DFT results

compound	space group	system	measured	method	remark	result
Hf$_{2}$MnIn	P4/mmm	-	-	DFT (LDA)	doubtful: it includes the strain energy of another functional's geometry	formation energy -0.21 eV per atom
BaMnP2S8	P-3	-	-	MACE-MPA-0 (machine-learned potential)	-	formation energy -0.60 eV per atom
Sb$_{4}$Te$_{3}$	R-3m	point defect $\mathrm{P_{Te}}$ (3-fold site), site fraction 1/12	-	DFT-HSE06	doubtful: it includes the strain energy of another functional's geometry	substitution energy 0.66 eV
SrCoNi$_{2}$	R-3m	(11-20) face, 4.0 Å thick	-	PBEsol+SOC	-	surface energy 1.56 J/m²
HfTiAg2	P4mm	(110) surface, 9.4 Å film	-	r2SCAN+SOC	-	density of states within about 0.2 eV of the Fermi level 0.767 states/eV per atom
Mn6Ge2P	P-62m	-	-	DFT-r2SCAN	-	density of states within about 0.4 eV of the Fermi level 0.389 states/eV per atom; spin polarisation near the Fermi level -40.18 %; largest spin moment on one atom 3.378 μB
Pt$_{5}$Ag	Cmmm	(010) face, 11.8 Å thick	-	DFT-PBEsol	-	work function 5.80 eV
tetragonal HfO$_{2}$	-	-	HfO2 (monoclinic, P21/c): band gap = 5.7 eV	GLLB-SC	-	computed band gap 7.89 eV
MnGe	P6/mmm	(10-10) surface, 15.9 Å film	-	DFT-r2SCAN	-	mean distance to the nearest neighbour 2.501 Å; distance between the film's outermost nuclei 14.54 Å; shortest distance between two atoms 2.453 Å
BaMgBiH	P3m1	-	-	DFT-HSE06	-	formation energy -0.76 eV per atom
WRu$_{3}$	I4/mmm	(100) face, 5.7 Å thick	-	MACE-MPA-0 (machine-learned potential)	-	surface energy 3.08 J/m²
Ti$_{5}$GeSb$_{2}$	I4/mcm	-	-	DFT-PBEsol	-	density of states within about 0.4 eV of the Fermi level 0.875 states/eV per atom; shear modulus (Hill average) 68.28 GPa; Young's modulus (Hill average) 174.9 GPa; elastic constant C11 254.7 GPa; elastic constant C12 98.96 GPa; elastic constant C13 67.49 GPa